Computed values

Q: What does r2SCAN meta-GGA give for Pd12Zn3As in P4/mmm?
A: The ρ × λ (worst axis) is 20.1 ×10⁻¹⁶ Ω m².

Task: estimate the r2SCAN meta-GGA result for LaPt2SbAs in P4/nmm.
Answer: colour parameter L* 74, a* (CIELAB colour) -2, yellowness (b*) 0.00 and C* 2